DFT results

Ta substituting for Hf (Ta_Hf) in hafnia (Pca21) (charge -2, spin 1/2, about C1 symmetry, nucleus: Hf with 7 O at 2.07 to 2.21 Å, 3.51 Å from the atom with the most spin) was studied in DD-PBE0 on HSE06 geometries (remark: hardly checked against measurements for such a metal; this charge is never the stable one; the electron may be partly the host's own; the isotropic part lacks core polarization), where its isotropic hyperfine coupling constant of ¹⁷⁷Hf equals 6.66 MHz and its ¹⁷⁷Hf anisotropic hyperfine parameter b (A∥ = a + 2b) equals -0.28 MHz.
Al substituting for Si adjacent to P substituting for Si (Al_Si–P_Si) in hafnon (hafnium silicate) (charge -1, spin 1/2, about C1 symmetry, nucleus: Hf with 8 O at 2.10 to 2.27 Å, 3.49 Å from the atom with the most spin) was studied in HSE06 (remark: this charge is never the stable one; the isotropic part lacks core polarization), where its isotropic hyperfine coupling constant of ¹⁷⁷Hf equals -6.79 MHz and its ¹⁷⁷Hf anisotropic hyperfine parameter b (A∥ = a + 2b) equals 0.34 MHz.